Simulation summary

PBE+U run on macedonite (PTO) (remark: doubtful: it relaxed to a cell whose proportions differ from the given one's by over 8%) finished: calculated E_gap = 2.38 eV
r²SCAN+SOC run on rhombohedral antimony, at a pressure of 1 GPa finished: calculated E_gap = 0.00 eV [observed: Sb (amorphous) at ambient pressure: band gap = 0.1 eV]
PBEsol run on Cs2KScI6 in Fm-3m finished: calculated E_gap = 2.35 eV
LDA run on rhombohedral SnSb2Te4 in R-3m, no. 166, +0.8% equibiaxial strain in (0001) (remark: doubtful: the gap is so narrow that the bands may be crossed or inverted) finished: calculated E_gap = 0.03 eV